Ta2WFe in P4/mmm, spins alternating (110) planes
functional: DFT-PBEsol
net spin moment: 0.0 μ_B/atom

cubic GaCe in #221
functional: r²SCAN+SOC
net spin moment: 0.4 μ_B/atom

tetragonal Cu2PtMn in #123, 2.5 GPa
functional: DFT-HSE06
net spin moment: 1.2 μ_B/atom

beta-MnNi, under uniaxial strain of +2% in the [001] direction
functional: WC
net spin moment: 2.1 μ_B/atom

tetragonal Ni5Fe in #123
functional: DFT (LDA)
net spin moment: 0.9 μ_B/atom

Fe6PtNi2 in P-3m1
functional: DFT-PBEsol
net spin moment: 1.9 μ_B/atom

tetragonal PtCo3Fe3Mn in #99, under biaxial strain of -3% in the (001) plane, other dimensions fixed
functional: DFT (LDA)
remark: not the ground state; doubtful
net spin moment: 0.4 μ_B/atom

rhombohedral lanthanum ferrite in #167, ↑↑ spin arrangement
functional: SOGGA
net spin moment: 0.6 μ_B/atom
measured: LaFeO3 (orthorhombic perovskite, Pnma): saturation moment per atom 0.0088 μB (single crystal, in a saturating field, weak ferromagnetic moment of canted antiferromagnet)

tetragonal Co2CaAs2 in #139
functional: DFT-PBEsol
net spin moment: 0.2 μ_B/atom

tetragonal BiMnO4 in #141, magnetic ordering: 90° spiral
functional: DFT-HSE06
net spin moment: 0.0 μ_B/atom

monoclinic BiSnCoSb in #6
functional: DFT-r2SCAN
net spin moment: 0.5 μ_B/atom

rhombohedral AlCr3Mn2S8 in #166
functional: r²SCAN+rVV10
net spin moment: 0.1 μ_B/atom

rhombohedral CoOsZr2 in #166, -1.5% isotropic strain within the (110) plane
functional: HISS
remark: not the ground state
net spin moment: 0.0 μ_B/atom

Hf2TiO5 in Cmc21, at 8 GPa
functional: DFT-r2SCAN
remark: doubtful: the cell's symmetry or starting geometry may have kept it from a lower structure
net spin moment: 0.2 μ_B/atom

CsCoS2 in Immm, -0.75% biaxial strain in the (100) plane
functional: DFT-PBEsol
net spin moment: 0.1 μ_B/atom

tetragonal Co3Cr in #139, +1% isotropic strain within the (001) plane
functional: DFT-PBEsol
remark: doubtful
net spin moment: 0.4 μ_B/atom